With r2SCAN+rVV10, we obtain for the (110) surface of Co3Pt4Cu (P4/mmm) (3.8 Å film) a net magnetization of 1.05 Bohr magnetons per atom.
Calculations on a freestanding sheet of W2MoS4Te2 (#8) (layer number N = 1) with DFT-LDA (remark: doubtful) yield an EA of 3.56 eV.
Calculations on Sn2PbCdS4 (#123) with r²SCAN yield an E_f of -0.51 eV per atom.
Calculations on Sc2ZrCoCu2Al3 (#38) with HSE (remark: doubtful: it includes the strain energy of another functional's geometry) yield an E_f of -0.43 eV per atom.
With mBEEF, we obtain for a Zn_Hg[0] center (site 2 of 2) in Cd5Hg2ZnS8 (#8) (48-atom supercell, referenced to the pure elements) (remark: doubtful: it includes the strain energy of another functional's geometry) a defect formation enthalpy ΔHf of -1.43 eV.
Calculations on the (010) face of Cu2CdSiS3Se (#8) (11.6 Å thick film) with PET-OMat-S (machine-learned potential) yield a surface energy σ of 0.45 J/m².
With GGA-PBEsol, we obtain for Ga3BP4 (Amm2) an average volume per atom of 18.8 Å³ per atom.
Calculations on the (11-20) face of SnSi3CGe3 (#160) (7.6 Å thick film) with HISS (remark: doubtful: this k-mesh is coarse for a metal) yield an ionisation energy of 5.15 eV.
With GFN1-xTB (tight binding), we obtain for ordered Zr0.25Ti0.75N (#47) an average volume per atom of 9.4 Å³ per atom.
With r²SCAN, we obtain for a P_S center (site 5 of 6) in HgZn5S6 (#156) (sublattice concentration 1/24) (remark: doubtful: the moment doesn't fit the electron count, so bands are partly filled on this k-mesh) a cell spin magnetic moment of 0.556 μB and a maximum local spin moment of 0.133 μB.
Calculations on the (11-20) face of Ta3C2 (#166) (10.9 Å thick film) with r²SCAN yield a nearest-neighbor distance averaged over all atoms of 2.129 Å, a distance between the top and bottom atomic planes of the slab of 9.348 Å and a minimum nearest-neighbour distance of 2.053 Å.
With r2SCAN+rVV10, we obtain for Mo2PtSe6 (C2/m) an average volume per atom of 21.9 Å³ per atom.
Calculations on Cu substituting for Ir (site 2 of 3) in Ca2MnIr4P3 (P-4m2) (25% Cu) with MS1 (remark: not the ground state) yield a DOS near EF (about ±0.4 eV) of 0.573 states/eV per atom, a degree of spin polarisation around EF of 5.93 %, a cell spin magnetic moment of 3.123 μB and a maximum local spin moment of 3.214 μB.
With HSE, we obtain for a V_Ga[0] center in In4Ga2PAs5 (#5) (36-atom supercell, referenced to the pure elements) (remark: doubtful: it includes the strain energy of another functional's geometry) a defect formation enthalpy ΔHf of 4.35 eV.
With optB88-vdW, we obtain for an Al_Sn center in Au2Cu2Sn (#127) (sublattice concentration 1/6) (remark: doubtful: it includes the strain energy of another functional's geometry) a substitution energy E_sub of -0.59 eV.
With DFT-LDA, we obtain for Sn6S2SeTe3 (C2/m) (remark: doubtful: it includes the strain energy of another functional's geometry) an E_f of -0.37 eV per atom.